DFT results

Ti3Nb2Ru5 (P-1), hafnium-on-niobium substitution, 1 of 6 replaced by r2SCAN+SOC -> density of states N(E) averaged over approximately E_F ± 0.4 eV 0.610 states/eV per atom
LaAuSi (P6_3/mmc) by HSE12s+SOC -> density of states N(E) averaged over approximately E_F ± 0.4 eV 0.424 states/eV per atom
NbSi4C5 (P3m1) by TPSS -> density of states N(E) averaged over approximately E_F ± 0.4 eV 0.234 states/eV per atom
Y3TiGa12 (P4/mmm), neutral Ga vacancy (site 3 of 5), 32-atom cell by r²SCAN -> density of states N(E) averaged over approximately E_F ± 0.4 eV 0.390 states/eV per atom
U4SbPN4 (Cmmm) by SOGGA -> density of states N(E) averaged over approximately E_F ± 0.4 eV 1.536 states/eV per atom, spin polarisation near the Fermi level 79.15 %, maximum local spin moment 1.477 μ_B
Ca2RhPt3Si4 (C222), arsenic-on-silicon substitution (site 3 of 3), 1 of 12 replaced by optPBE-vdW -> density of states N(E) averaged over approximately E_F ± 0.4 eV 0.406 states/eV per atom
Ca3Ta3WN8 (R-3m), C substituting for N (6-fold site), 1 in 16 by BEEF-vdW -> density of states N(E) averaged over approximately E_F ± 0.4 eV 0.362 states/eV per atom
Ir5Co9 (P3m1) by OFR2 -> density of states N(E) averaged over approximately E_F ± 0.4 eV 1.146 states/eV per atom, spin polarisation near the Fermi level -11.70 %, maximum local spin moment 1.771 μ_B
iridium(IV) oxide (Pa-3), bromine-on-oxygen substitution, 6.25% Br substitution by GGA-PBEsol -> density of states N(E) averaged over approximately E_F ± 0.4 eV 0.624 states/eV per atom
Ca2IrNi4Sb3 (C222), silver-on-nickel substitution (site 3 of 3), 1 of 12 replaced by vdW-DF-cx -> density of states N(E) averaged over approximately E_F ± 0.4 eV 0.802 states/eV per atom
Y8PSe4S3 (R-3m) by BEEF-vdW -> density of states N(E) averaged over approximately E_F ± 0.4 eV 0.397 states/eV per atom
ScRhAu2 (P4/mmm), neutral rhodium-site vacancy, supercell size: 32 atoms by HSE -> density of states N(E) averaged over approximately E_F ± 0.4 eV 0.252 states/eV per atom
A15 W3Si, neutral tungsten-site vacancy, supercell size: 32 atoms by HISS -> density of states N(E) averaged over approximately E_F ± 0.4 eV 0.335 states/eV per atom
Ti3Pd4 (R-3), neutral Ti-on-Pd antisite (14-fold site), 28-atom cell by WC -> density of states N(E) averaged over approximately E_F ± 0.4 eV 1.172 states/eV per atom
Sc3Zr (C2/m), lutetium-on-scandium substitution (site 1 of 3), 1 of 24 replaced by r²SCAN -> density of states N(E) averaged over approximately E_F ± 0.4 eV 1.494 states/eV per atom
Mg4YCu (Cmmm) by vdW-DF-C09 -> density of states N(E) averaged over approximately E_F ± 0.4 eV 0.540 states/eV per atom
ZrIrAs (P31m), neutral arsenic-site vacancy (next to 3 Ir and 6 Zr), supercell size: 27 atoms by r2SCAN+rVV10 -> density of states N(E) averaged over approximately E_F ± 0.4 eV 0.539 states/eV per atom
LaYBi2 (R-3m), neutral antisite yttrium on the lanthanum sublattice, supercell size: 28 atoms by HSE -> density of states N(E) averaged over approximately E_F ± 0.4 eV 0.105 states/eV per atom
Sr2ZnSb2 (Ibam), tin-on-antimony substitution, 1 of 12 replaced by GGA-PBEsol (remark: doubtful: it relaxed to a cell whose proportions differ from the given one's by over 8%) -> density of states N(E) averaged over approximately E_F ± 0.4 eV 0.239 states/eV per atom
Be12Au (I4/mmm) by r2SCAN+SOC -> density of states N(E) averaged over approximately E_F ± 0.4 eV 0.222 states/eV per atom
LaMnFeSi2 (I-4m2), neutral iron-site vacancy, supercell size: 25 atoms by GGA-PBEsol -> density of states N(E) averaged over approximately E_F ± 0.4 eV 0.794 states/eV per atom, spin polarisation near the Fermi level -25.63 %, total magnetic moment per cell 13.22 μ_B, maximum local spin moment 2.134 μ_B
CaPd2Sn (P6_3/mmc), neutral calcium self-interstitial, supercell size: 32 atoms by r²SCAN -> density of states N(E) averaged over approximately E_F ± 0.4 eV 0.434 states/eV per atom
YNb2Ru3 (P4/mmm), neutral antisite ruthenium on the niobium sublattice, supercell size: 24 atoms by WC -> density of states N(E) averaged over approximately E_F ± 0.4 eV 0.882 states/eV per atom
Sc4AsSbBi2 (P2/m), sulfur-on-antimony substitution, 1 of 4 replaced by HSE -> density of states N(E) averaged over approximately E_F ± 0.4 eV 0.184 states/eV per atom
VZn3Ga3 (R-3m), aluminum-on-zinc substitution, 1 of 12 replaced by HISS+SOC -> density of states N(E) averaged over approximately E_F ± 0.4 eV 0.240 states/eV per atom
HfPdGe (Cmc2_1) by r²SCAN -> density of states N(E) averaged over approximately E_F ± 0.4 eV 0.234 states/eV per atom
In3NPSb (Cm) by r2SCAN+D3(BJ) -> density of states N(E) averaged over approximately E_F ± 0.4 eV 0.119 states/eV per atom
W4Cr5 (I4/mmm), neutral tungsten-site vacancy, supercell size: 27 atoms by r²SCAN -> density of states N(E) averaged over approximately E_F ± 0.4 eV 0.694 states/eV per atom
Ga7Al7O12F2 (P-1), middle pair by GGA-PBEsol -> density of states N(E) averaged over approximately E_F ± 0.4 eV 0.097 states/eV per atom
BaPdGeSi2 (I4mm), arsenic-on-germanium substitution, 1 of 5 replaced by r²SCAN -> density of states N(E) averaged over approximately E_F ± 0.4 eV 0.320 states/eV per atom
TiPd2 (I4/mmm), vanadium-on-palladium substitution, 1 of 18 replaced by HSE -> density of states N(E) averaged over approximately E_F ± 0.4 eV 0.395 states/eV per atom, spin polarisation near the Fermi level 0.68 %, total magnetic moment per cell 3.161 μ_B, maximum local spin moment 2.483 μ_B
Sc4SbS3 (P6_3/mmc), neutral scandium-site vacancy (next to 6 S), supercell size: 48 atoms by HSE -> density of states N(E) averaged over approximately E_F ± 0.4 eV 0.380 states/eV per atom